* HfMoSi (P3m1): GGA-PBEsol D_calc 9.631 g/cm³, nearest-neighbor distance averaged over all atoms 2.533 Å, a-axis length 3.291 Å, unit cell dimension c 5.560 Å, mean distance between the silicon site and the 6 closest atoms 2.573 Å
* SnGeBi4S8 (C2/m): rVV10 D_calc 5.883 g/cm³, nearest-neighbor distance averaged over all atoms 2.780 Å, a-axis length 25.29 Å, lattice parameter b 4.072 Å, unit cell dimension c 7.070 Å, conventional unit cell angle β 95.44 degrees
* AgLiCuS2 (I-4m2): GGA-PBEsol D_calc 5.170 g/cm³, nearest-neighbor distance averaged over all atoms 2.440 Å, a-axis length 3.638 Å, unit cell dimension c 11.77 Å, mean distance between the copper site and the 8 closest atoms 2.437 Å
* AuCuIn (F-43m): GGA-PBEsol D_calc 10.57 g/cm³, nearest-neighbor distance averaged over all atoms 2.675 Å, a-axis length 6.178 Å, mean distance between the copper site and the 4 closest atoms 2.675 Å
* Ge3As4 (P63/m): GGA-PBE D_calc 4.416 g/cm³, nearest-neighbor distance averaged over all atoms 2.507 Å, a-axis length 10.47 Å, unit cell dimension c 4.097 Å, mean distance between the arsenic site and the 3 closest atoms 2.520 Å
* HgSiN2 (R-3m), pressurized to 2.5 GPa: GGA-PBE D_calc 9.797 g/cm³, nearest-neighbor distance averaged over all atoms 2.102 Å, smallest separation between any mercury atom and another atom 2.633 Å
* Li4Fe3CoS8 (R-3m): GGA-PBEsol D_calc 3.799 g/cm³, nearest-neighbor distance averaged over all atoms 2.338 Å, a-axis length 6.737 Å, unit cell dimension c 17.04 Å, mean distance between the sulfur site and the 6 closest atoms 2.417 Å
* TiVCSn (P3m1): GGA-PBE D_calc 5.493 g/cm³, nearest-neighbor distance averaged over all atoms 2.138 Å, a-axis length 3.240 Å, unit cell dimension c 7.631 Å, mean distance between the titanium site and the 3 closest atoms 1.982 Å